[r2SCAN+U] FeB2O4 (I-4): volumetric mass density = 3.94 g/cm^3, decomposition energy (negative if stable) = 53 meV/atom
[DFT-r2SCAN] WTaN₂ (No. 194): volumetric mass density = 15.67 g/cm^3, decomposition energy (negative if stable) = 159 meV/atom, cohesive energy Ec = 7.15 eV/atom, electronic density of states at the Fermi level N(EF) = 0.22 per eV per atom
[DFT-r2SCAN] Tl₃Rh (No. 62): volumetric mass density = 12.41 g/cm^3, decomposition energy (negative if stable) = 49 meV/atom, cohesive energy Ec = 2.89 eV/atom, electronic density of states at the Fermi level N(EF) = 0.444 per eV per atom
[r2SCAN+U] MoO₅S (No. 11): volumetric mass density = 3.91 g/cm^3, decomposition energy (negative if stable) = -77 meV/atom
[r2SCAN+rVV10] Bi6CdTe4 (R-3m): volumetric mass density = 8.41 g/cm^3, decomposition energy (negative if stable) = 22 meV/atom, cohesive energy Ec = 2.62 eV/atom, electronic density of states at the Fermi level N(EF) = 0.10 per eV per atom
[DFT-r2SCAN] Zr₃Sm₂O₉ (No. 2): volumetric mass density = 6.63 g/cm^3, decomposition energy (negative if stable) = 18 meV/atom
[DFT-r2SCAN] Cr2MnC3 (P-62m), no spin: volumetric mass density = 6.72 g/cm^3, cohesive energy Ec = 5.38 eV/atom, electronic density of states at the Fermi level N(EF) = 0.496 per eV per atom
[r2SCAN+U] Cr2O3 (Immm): volumetric mass density = 4.93 g/cm^3, decomposition energy (negative if stable) = 64 meV/atom [experiment: Cr2O3 (eskolaite, R-3c): density 5.21 g/cm³ (298 K)]
[r2SCAN+rVV10] Zn(IO3)2 (P21/c): volumetric mass density = 5.39 g/cm^3, decomposition energy (negative if stable) = 31 meV/atom, cohesive energy Ec = 3.06 eV/atom [experiment: Zn(IO3)2 (phase not stated): density 5.064 g/cm³ (298 K)]
[DFT-r2SCAN] PON (No. 9): volumetric mass density = 2.88 g/cm^3, decomposition energy (negative if stable) = 30 meV/atom, cohesive energy Ec = 4.91 eV/atom
[DFT-r2SCAN] Ba2SnSbO6 (Fm-3m): volumetric mass density = 6.90 g/cm^3, decomposition energy (negative if stable) = 57 meV/atom, cohesive energy Ec = 5.00 eV/atom, electronic density of states at the Fermi level N(EF) = 0.08 per eV per atom
[r2SCAN+rVV10] TlBi (P3m1): volumetric mass density = 10.90 g/cm^3, decomposition energy (negative if stable) = 15 meV/atom, cohesive energy Ec = 2.46 eV/atom, electronic density of states at the Fermi level N(EF) = 0.43 per eV per atom
[r2SCAN+U] TaFeO₄ (No. 14): volumetric mass density = 7.45 g/cm^3, decomposition energy (negative if stable) = 27 meV/atom
[DFT-r2SCAN] Ga₄NaK₃O₈ (No. 29): volumetric mass density = 3.92 g/cm^3, decomposition energy (negative if stable) = 9 meV/atom, cohesive energy Ec = 4.37 eV/atom
[r2SCAN+rVV10] AgTlTe (No. 62): volumetric mass density = 8.79 g/cm^3, decomposition energy (negative if stable) = -11 meV/atom, cohesive energy Ec = 2.92 eV/atom
[DFT-r2SCAN] VO2 (I4/m): volumetric mass density = 3.83 g/cm^3, decomposition energy (negative if stable) = 79 meV/atom, cohesive energy Ec = 6.01 eV/atom [experiment: VO2 (monoclinic, P21/c): cohesive energy 5.9241 eV per atom (0 K); VO2 (P21/c): density 4.68 g/cm³]
[DFT-r2SCAN] Sn₇Ti₃O₂₀ (No. 65): volumetric mass density = 6.18 g/cm^3, decomposition energy (negative if stable) = 30 meV/atom, cohesive energy Ec = 5.37 eV/atom
[DFT-r2SCAN] AlZnP₂N₅ (No. 8): volumetric mass density = 3.84 g/cm^3, decomposition energy (negative if stable) = 119 meV/atom, cohesive energy Ec = 4.66 eV/atom
[r2SCAN+rVV10] Be₅Li₂P₄ (No. 111): volumetric mass density = 2.06 g/cm^3, decomposition energy (negative if stable) = 71 meV/atom, cohesive energy Ec = 3.79 eV/atom
[r2SCAN+U] HfNiLi₂O₄ (No. 10): volumetric mass density = 6.66 g/cm^3, decomposition energy (negative if stable) = 59 meV/atom
[DFT-r2SCAN] PbIn2O4 (Pnma): volumetric mass density = 8.74 g/cm^3, decomposition energy (negative if stable) = 51 meV/atom, cohesive energy Ec = 4.32 eV/atom
[r2SCAN+rVV10] Hf₄CoBaK₃O₁₂ (No. 156): volumetric mass density = 7.17 g/cm^3, cohesive energy Ec = 6.40 eV/atom
[DFT-r2SCAN] YAs (No. 187): volumetric mass density = 5.34 g/cm^3, decomposition energy (negative if stable) = 336 meV/atom, electronic density of states at the Fermi level N(EF) = 0.03 per eV per atom [experiment: YAs (Fm-3m): density 5.59 g/cm³ (298 K)]
[r2SCAN+D4] alpha-GeTe: volumetric mass density = 5.94 g/cm^3, decomposition energy (negative if stable) = 20 meV/atom [experiment: density 6.14 g/cm³]